Computed values

Crystal & Case & Method & Remark & Result \\
\hline
hydroxylated monoclinic HfO2(-111) surface (2.3 terminal OH/nm², 2.3 bridging OH/nm²) & surface O atom (bonded to 2 Hf, and to Hf of the adsorbate; 0.6 Å below the adsorbate-free surface's top heavy atom) beside the adsorbed product of the step (O)2HfCl2* + H2O → (O)2HfCl(OH)* + HCl (earlier: HfCl4 binds at O-H and loses Cl as HCl, then the grafted group loses Cl as HCl to another O-H), 0.76 nm⁻² coverage & r²SCAN ΔSCF on r²SCAN+rVV10 geometries & its lab check passed, but had no case like this; the product may have lower forms & oxygen 1s ionisation energy referred to the adsorbate-free surface's vacuum level after calibration against a single measured line 535.67 eV; O 1s chemical shift referenced to the substrate's own O 1s line 0.47 eV; initial-state component of the O 1s binding energy shift with respect to the substrate line 0.22 eV; final-state contribution to the O 1s core-level shift relative to the substrate peak 0.25 eV \\
OH-terminated amorphous InGaZnO4 (6.9 OH nm⁻²) & O atom (bonded to 2 H, and to Ga of the surface; donating an H bond to O) of intact adsorbed H2O, 0.86 nm⁻² coverage & r²SCAN ΔSCF on r²SCAN+rVV10 geometries & its lab check passed, but had no case like this; one small patch, and a learned potential made the glass; the surface is metastable, as it has a lower form & oxygen 1s ionisation energy referred to the adsorbate-free surface's vacuum level after calibration against a single measured line 537.72 eV; O 1s chemical shift referenced to the substrate's own O 1s line 3.18 eV; initial-state component of the O 1s binding energy shift with respect to the substrate line 1.26 eV; final-state contribution to the O 1s core-level shift relative to the substrate peak 1.92 eV \\
α-cristobalite SiO2(101) surface with 4.9 single silanol groups per nm² & surface O atom (bonded to Si, and to Hf of the adsorbate; 0.3 Å below the adsorbate-free surface's top heavy atom) beside the adsorbed product of the step O-Hf(NEtMe)3* + H2Se → O-Hf(NEtMe)2(SeH)* + HNEtMe (earlier: Hf(NEtMe)4 binds at O-H and loses NEtMe as HNEtMe), 0.61 nm⁻² coverage & HSE06 ΔSCF on r²SCAN+rVV10 geometries & its lab check passed, but had no case like this; the product may have lower forms & oxygen 1s ionisation energy referred to the adsorbate-free surface's vacuum level after calibration against a single measured line 536.35 eV; O 1s chemical shift referenced to the substrate's own O 1s line -1.60 eV \\
(111)-oriented TiN with O on every N site of the next growth layer and H attached to one of every three such O atoms & surface O atom (bonded to 3 Ti, and to Hf of the adsorbate; 0.1 Å above the adsorbate-free surface's top heavy atom) beside intact adsorbed HfCl4, 1.08 nm⁻² coverage & r²SCAN ΔSCF on r²SCAN+rVV10 geometries & its lab check passed, but had no case like this; an idealized termination & O 1s core-electron binding energy (CEBE) from E_F on a scale anchored to one measured line 531.43 eV \\
adsorbate-free Ru(0001) & O atom (in O3Ru; bonded to Ru, and to Ru of the surface) of the adsorbed product of the step RuO4 → RuO3* + O*, 0.99 nm⁻² coverage & r²SCAN ΔSCF on r²SCAN+rVV10 geometries & its lab check passed, but had no case like this; the product may have lower forms & O 1s core-electron binding energy (CEBE) from E_F on a scale anchored to one measured line 529.35 eV \\
C-type (bixbyite) In2O3(111) without adsorbates & surface O atom (bonded to 3 In; level with the surface's top heavy atom; one of 3 alike) & PBEsol ΔSCF on r²SCAN+rVV10 geometries & - & O 1s XPS binding energy on the vacuum scale with single-line experimental calibration 534.39 eV; O 1s chemical shift referenced to the substrate's own O 1s line -0.72 eV \\
hydroxylated α-Al2O3(0001), with 15.3 bridging OH per nm² & surface O atom (bonded to H and Al, and to Al of the adsorbate; donating 2 H bonds to O; 0.2 Å above the adsorbate-free surface's top heavy atom) beside the adsorbed product of the step O-H* + O-AlEt2* → (O)2AlEt* + C2H6 (earlier: AlEt3 monomer binds at O-H and loses Et as C2H6), coverage 0.73 per nm² & r²SCAN ΔSCF on r²SCAN+rVV10 geometries & its lab check passed, but had no case like this; the product may have lower forms & oxygen 1s ionisation energy referred to the adsorbate-free surface's vacuum level after calibration against a single measured line 536.27 eV; O 1s chemical shift referenced to the substrate's own O 1s line 2.03 eV; initial-state component of the O 1s binding energy shift with respect to the substrate line 1.42 eV; final-state contribution to the O 1s core-level shift relative to the substrate peak 0.61 eV \\
β-Si3N4 (0001) with surface densities of 6.0 nm⁻² for NH2 and 6.0 nm⁻² for NH & O atom (bonded to C and Hf; one of 4 alike) of intact adsorbed Hf(OEt)4, 0.67 nm⁻² coverage & PBEsol ΔSCF on r²SCAN+rVV10 geometries & its lab check passed, but had no case like this & oxygen 1s ionisation energy referred to the adsorbate-free surface's vacuum level after calibration against a single measured line 535.28 eV \\
(-111)-oriented monoclinic ZrO2 after surface hydroxylation (4.5 × 10¹⁴ OH/cm² in bridging sites) & surface O atom (bonded to H and Zr; accepting an H bond from O; 0.4 Å above the adsorbate-free surface's top heavy atom) beside intact adsorbed SiMe3(NMe2), 0.75 nm⁻² coverage & HSE06 ΔSCF on r²SCAN+rVV10 geometries & its lab check passed, but had no case like this; a bond of the surface opens & oxygen 1s ionisation energy referred to the adsorbate-free surface's vacuum level after calibration against a single measured line 535.30 eV; O 1s chemical shift referenced to the substrate's own O 1s line 0.67 eV \\
Mo(110)-(2×1) with 0.5 ML of O in threefold hollow sites & surface O atom (bonded to 3 Mo, and to Hf of the adsorbate; 0.2 Å above the adsorbate-free surface's top heavy atom; one of 2 alike) beside reacted HfCp(NMe2)3 (split into C9H17HfN2 (on Mo and O) and C2H6N (on Mo)), 0.89 nm⁻² coverage & r²SCAN ΔSCF on r²SCAN+rVV10 geometries & its lab check passed, but had no case like this; other products may be lower & O 1s core-electron binding energy (CEBE) from E_F on a scale anchored to one measured line 530.71 eV \\
adsorbate-free W(110) & O atom (bonded to C, and to 2 W of the surface) of intact adsorbed CO2, 0.88 nm⁻² coverage & r²SCAN ΔSCF on r²SCAN+rVV10 geometries & its lab check passed, but had no case like this; at best metastable, as a reacted form is lower & O 1s core-electron binding energy (CEBE) from E_F on a scale anchored to one measured line 531.29 eV \\
adsorbate-free Cu(111) & O atom (bonded to Mo) of intact adsorbed MoOCl4, 1.14 nm⁻² coverage & PBEsol ΔSCF on r²SCAN+rVV10 geometries & its lab check passed, but had no case like this; at best metastable, as a reacted form is lower; a charge-transfer final state, so the main line may lie higher & O 1s core-electron binding energy (CEBE) from E_F on a scale anchored to one measured line 531.05 eV \\
gaseous isocyanic acid (HNCO) & O atom (bonded to C), molecule in isolation & HSE06 ΔSCF on r²SCAN+rVV10 geometries & - & O 1s XPS binding energy on the vacuum scale with single-line experimental calibration 540.29 eV; O 1s binding energy shift relative to O bonded to 2 H in gas-phase H2O 0.39 eV \\
orthorhombic Hf0.5Zr0.5O2 sandwiched between two TiN(111) electrodes with 5.6 extra O/nm² & O atom (bonded to 3 Ti at 2.05 to 2.36 Å and 1 Hf at 2.08 Å; 2.1 Å from the defect's centre; 1.3 Å outside the electrode's outer plane that the polarization points towards) at interstitial H (2.5 Å into the orthorhombic Hf0.5Zr0.5O2 from the electrode's outer plane that the polarization points towards) in a stack & r²SCAN ΔSCF & atoms' shifts narrowly missed their lab check; one small model of the interface; the oxide has a head-to-head domain wall; the oxide's binding energies are probably too high & BE(O 1s) from the Fermi level after calibration against a single measured line 531.44 eV \\
hexagonal La2O3 with a bare (0001) surface & O atom (in C2H3O2; bonded to C, and to 2 La of the surface; one of 2 alike) of reacted acetic acid (split into C2H3O2 (on La) and H (on O)), 0.83 nm⁻² coverage & r²SCAN ΔSCF on r²SCAN+rVV10 geometries & its lab check passed, but had no case like this; other products may be lower; a little less sure, as it converged slowly & oxygen 1s ionisation energy referred to the adsorbate-free surface's vacuum level after calibration against a single measured line 536.31 eV \\
clean RuAl(110) & O atom (in CO; bonded to C) of reacted Co(CO)3(NO) (split into C2CoNO3 (on Al and Ru) and CO (on Ru)), 1.00 nm⁻² coverage & PBEsol ΔSCF on r²SCAN+rVV10 geometries & its lab check passed, but had no case like this; other products may be lower & O 1s core-electron binding energy (CEBE) from E_F on a scale anchored to one measured line 531.78 eV \\
amorphous HfO2 between Ti3AlC(001) electrodes & O atom (bonded to 3 Hf at 1.97 to 2.08 Å; 4.1 Å into the amorphous HfO2 from the electrode's outer plane) in a stack & LAK ΔSCF on r²SCAN geometries & atoms' shifts narrowly missed their lab check; one small model of the interface; the stack's own moments are left out; the oxide's binding energies are probably too high & BE(O 1s) from the Fermi level after calibration against a single measured line 531.13 eV \\
bare MgO(100) & surface O atom (bonded to 5 Mg, and to Si of the adsorbate; 0.2 Å above the adsorbate-free surface's top heavy atom) beside intact adsorbed SiH3(NiPr2), coverage 0.71 per nm² & HSE06 ΔSCF on r²SCAN+rVV10 geometries & its lab check passed, but had no case like this & oxygen 1s ionisation energy referred to the adsorbate-free surface's vacuum level after calibration against a single measured line 535.09 eV; O 1s chemical shift referenced to the substrate's own O 1s line 1.40 eV \\
Si(100)-(2×1) slab with one OH at the same end of every dimer in a row and one H at the opposite end & surface O atom (bonded to H and Si, and to Al of the adsorbate; donating an H bond to O; 0.1 Å below the adsorbate-free surface's top heavy atom) beside intact adsorbed AlCl3, 0.85 nm⁻² coverage & r²SCAN ΔSCF on r²SCAN+rVV10 geometries & its lab check passed, but had no case like this & oxygen 1s ionisation energy referred to the adsorbate-free surface's vacuum level after calibration against a single measured line 537.81 eV \\
adsorbate-free Rh(111) & O atom (bonded to C, and to 2 Rh of the surface) of intact adsorbed acetone, 1.01 nm⁻² coverage & PBEsol ΔSCF on r²SCAN+rVV10 geometries & - & O 1s core-electron binding energy (CEBE) from E_F on a scale anchored to one measured line 530.69 eV \\
TiN(001)/m-ZrO2(010)/TiN(001) (+5.5 O/nm²) & O atom (bonded to 3 Zr at 2.08 to 2.24 Å and 1 La at 2.34 Å; bonded to the added La; 4.6 Å into the monoclinic ZrO2(010) from the electrode's outer plane) at La on Zr's site (2.8 Å into the monoclinic ZrO2(010) from the electrode's outer plane) in a stack & PBEsol ΔSCF on r²SCAN geometries & atoms' shifts narrowly missed their lab check; one small model of the interface; includes a wider rearrangement of the stack; the oxide's binding energies are probably too high & BE(O 1s) from the Fermi level after calibration against a single measured line 530.62 eV \\